DFT results

HSE06 on r2SCAN geometries gives an O atom (bonded to 1 In and 3 Zn; 3.51 Å from the defect) at an O vacancy (charge +2; the missing O was bonded to 2 In and 2 Zn; nearest metals Zn at 2.1 Å, In at 2.4 Å, Zn at 2.5 Å, In at 2.7 Å and In at 3.2 Å) in amorphous In-Zn oxide (In:Zn = 2:1) (remark: such values missed their lab check; a learned potential made the glass; the sign means little, as η is near 1) a quadrupole coupling C_Q of ¹⁷O of -2.42 MHz.
r2SCAN with semicore states gives an O atom (bonded to 2 Ga and 1 Zn at 1.83 to 1.98 Å) in amorphous oxide of Ga and Zn in the atomic ratio 1:1 (defect-free, quenched sample 5) (remark: such values missed their lab check; a learned potential made the glass) a quadrupole coupling C_Q of ¹⁷O of 5.34 MHz.
r²SCAN predicts that an O atom (bonded to 1 In and 3 Zn; 3.31 Å from the defect) at an O vacancy holding one H (charge +1; as H on metal; the missing O was bonded to 1 In and 3 Zn; nearest metals Zn at 1.8 Å, In at 2.1 Å, Zn at 2.5 Å, Zn at 2.6 Å and Zn at 2.9 Å) in amorphous oxide of In and Zn in the atomic ratio 1:3 (remark: such values missed their lab check; a learned potential made the glass) has a quadrupole coupling C_Q of ¹⁷O of -0.88 MHz and a field-gradient asymmetry η of 0.52.
LAK on r2SCAN geometries gives an O atom (bonded to 2 In and 1 Ga at 1.84 to 2.11 Å) in amorphous In-Ga-Zn-O (In:Ga:Zn = 3:2:1) (defect-free, quenched sample 6) (remark: such values missed their lab check; a learned potential made the glass) a quadrupole coupling C_Q of ¹⁷O of 5.48 MHz.
HSE06 on r2SCAN geometries predicts that an O atom (bonded to 3 Ga; 2.60 Å from the defect) at an O vacancy (charge +2; the missing O was bonded to 3 Ga and 1 Zn; nearest metals Zn at 2.3 Å, Ga at 2.4 Å, Ga at 2.5 Å, Ga at 2.6 Å and Ga at 3.2 Å) in amorphous oxide of Ga and Zn in the atomic ratio 5:1 (remark: such values missed their lab check; a learned potential made the glass; includes a lasting rearrangement of the glass) has a quadrupole coupling C_Q of ¹⁷O of 6.41 MHz.
r²SCAN gives an O atom (bonded to 3 Ga; 3.84 Å from the defect) at interstitial H (charge -1; as a hydroxyl; nearest metals Ga at 2.5 Å, Ga at 2.6 Å, In at 2.6 Å, Ga at 2.8 Å and In at 2.8 Å) in amorphous oxide of In and Ga in the atomic ratio 1:2 (remark: such values missed their lab check; a learned potential made the glass; metals trap two of the electrons, and in HSE06 such forms are almost never as stable as charge +1; includes a lasting rearrangement of the glass) a quadrupole coupling C_Q of ¹⁷O of 4.80 MHz and a field-gradient asymmetry η of 0.29.
r²SCAN gives an O atom (bonded to 1 In, 1 Ga and 1 Zn; 3.12 Å from the defect) at an O vacancy (charge 0; the missing O was bonded to 1 In and 2 Ga; nearest metals Ga at 1.6 Å, In at 1.7 Å, Ga at 2.8 Å, Ga at 3.2 Å and Ga at 3.6 Å) in amorphous In-Ga-Zn oxide (In:Ga:Zn = 2:3:1) (remark: such values missed their lab check; a learned potential made the glass; includes a lasting rearrangement of the glass) a quadrupole coupling C_Q of ¹⁷O of 5.20 MHz and a field-gradient asymmetry η of 0.67.
HSE06 on r2SCAN geometries gives an O atom (bonded to 4 Zn; 3.33 Å from the defect) at an O vacancy (charge +2; the missing O was bonded to 1 In and 3 Zn; nearest metals Zn at 2.2 Å, In at 2.3 Å, Zn at 2.3 Å, Zn at 2.5 Å and Zn at 3.3 Å) in amorphous In-Zn oxide (In:Zn = 1:5) (remark: such values missed their lab check; a learned potential made the glass) a quadrupole coupling C_Q of ¹⁷O of 0.67 MHz.
HSE06 on r2SCAN geometries predicts that an O atom (bonded to 3 In and 1 Ga; 2.61 Å from the defect) at an O vacancy holding one H (charge -1; as H on metal; the missing O was bonded to 1 In and 2 Ga; nearest metals Ga at 1.7 Å, Ga at 1.9 Å, In at 1.9 Å, In at 3.2 Å and In at 3.3 Å) in amorphous oxide of In and Ga in the atomic ratio 2:1 (remark: such values missed their lab check; a learned potential made the glass; it may ionize in a larger cell; metals trap two of the electrons, and in HSE06 such forms are almost never as stable as charge +1) has a quadrupole coupling C_Q of ¹⁷O of -3.26 MHz.
LAK on r2SCAN geometries predicts that an O atom (bonded to 3 Ga at 1.81 to 1.91 Å) in amorphous Ga2O3 (defect-free, quenched sample 8) (remark: such values missed their lab check; a learned potential made the glass) has a quadrupole coupling C_Q of ¹⁷O of 5.68 MHz.
LAK on r2SCAN geometries predicts that an O atom (bonded to 2 Ga and 2 Zn; 3.80 Å from the defect) at interstitial H (charge +1; as a hydroxyl; nearest metals Zn at 2.3 Å, Ga at 2.5 Å, Ga at 2.6 Å, Zn at 2.7 Å and Ga at 3.1 Å) in amorphous In-Ga-Zn-O (In:Ga:Zn = 1:3:6) (remark: such values missed their lab check; a learned potential made the glass) has a quadrupole coupling C_Q of ¹⁷O of -2.14 MHz.
r²SCAN predicts that an O atom (bonded to 1 In, 2 Ga and 1 Zn; to 2 Ga and 1 Zn without the defect; 2.50 Å from the defect) at an O vacancy holding two H (charge 0; as two H on metals; the missing O was bonded to 2 Ga and 2 Zn; nearest metals Zn at 1.9 Å, Ga at 2.0 Å, Ga at 2.1 Å, Zn at 2.4 Å and Zn at 3.4 Å) in amorphous In-Ga-Zn-O (In:Ga:Zn = 1:3:2) (remark: such values missed their lab check; a learned potential made the glass) has a quadrupole coupling C_Q of ¹⁷O of -3.06 MHz and a field-gradient asymmetry η of 0.72.